Calculated properties

We ran LDA on 1T-SiTe$_{2}$ and found that its density of states within about 0.2 eV of the Fermi energy is 0.469 states/eV per atom and its ⟨v$_{F}$⟩ is 5.730 10⁵ m/s.